AlC$_2$ (P6/mmm, no. 191), on the lattice of AlB2 by HISS (remark: doubtful: the k-mesh, or the interpolation on it, may be too coarse) => density of states within about 0.2 eV of the Fermi level 0.342 states/eV per atom